## Cd(0001) in contact with PtSi(111)
r2SCAN+rVV10 results
work of separation: 1.67 J/m²
work of adhesion (at most twice the metal's surface energy): 0.92 J/m²
contact angle: 0 degrees
spacing: 1.86 Å

## film of NbTe2(20-1) (C2/m) on Al(111) (Fm-3m)
r2SCAN+rVV10 results
work of separation: 0.67 J/m²
shortest distance across: 2.87 Å
contact potential: 0.92 eV

## film of Mo2N(101) (I41/amd) on CuAlO2(11-20) (P63/mmc)
r2SCAN+rVV10 results
remark: this method failed a lab check: work of separation
work of separation: 2.44 J/m²

## film of In4Se3(100) (Pnnm) on SrTiO3(100) (Pm-3m)
r2SCAN+rVV10 results
work of separation: 0.90 J/m²
shortest distance across: 2.11 Å
interface dipole: 2.04 eV

## film of W(110) (Pm-3n) on AuI(001) (P42/ncm)
r2SCAN+rVV10 results
remark: this method failed a lab check: work of separation
work of separation: 2.04 J/m²

## film of PbSe(100) (Fm-3m) on SnO2(100) (P42/mnm)
r2SCAN+rVV10 results
work of separation: 0.43 J/m²
shortest distance across: 2.67 Å
interface dipole: -1.02 eV

## P63/mmc WSe2(0001) on P21/c As2Se3(010)
r2SCAN+rVV10 results
work of separation: 0.29 J/m²
shortest distance across: 3.29 Å
interface dipole: -0.04 eV

## film of CuInS2(110) (I-42d) on GaP(110) (F-43m)
r2SCAN+rVV10 results
work of separation: 1.68 J/m²
shortest distance across: 2.23 Å
interface dipole: 0.00 eV